Calculated properties

GGA-PBEsol run on LaRu2Ga2B in #123 finished: bulk modulus = 152 GPa
r2SCAN+U run on La2CoMnO6 (lanthanum cobalt manganite) in #14 finished: bulk modulus = 165 GPa
r²SCAN run on ScIn(BO3)2 in R-3 finished: bulk modulus = 175 GPa
r²SCAN run on pyrochlore Sn2Ta2O7 finished: bulk modulus = 166 GPa
r2SCAN+U run on MnRh2O4 in P2/m finished: bulk modulus = 148 GPa
r2SCAN+rVV10 run on K2ZrSb2Se6 in #12 finished: bulk modulus = 33 GPa
r²SCAN run on WH2 in #186 finished: bulk modulus = 238 GPa
r2SCAN+rVV10 run on (B3P4H16)(BF4) in #1 finished: bulk modulus = 12 GPa